First-principles data

* K2HfWO6 (space group Fm-3m, No. 225): HSE06 (remark: doubtful) average electron effective mass 0.48 m0
* SrCd2F6 (space group P-31m, No. 162): r2SCAN+D3(BJ) V/N 16.4 Å³ per atom
* Cd5MgSTe5 (space group P3m1, No. 156): TM (remark: doubtful: it includes the strain energy of another functional's geometry) ΔE_f -0.44 eV per atom
* VHf2S2Se4 (space group C2, No. 5), on the lattice of SnHf2S2Se4: rVV10 (remark: without LO-TO splitting) ω_max(Γ) 292 cm^-1